Computed values

aniline adsorbed on bare Rh(111), coverage 1.01 per nm², intact by rev-vdW-DF2 => shortest bond length between an C atom of the adsorbate and an Rh atom of the surface 2.14 Å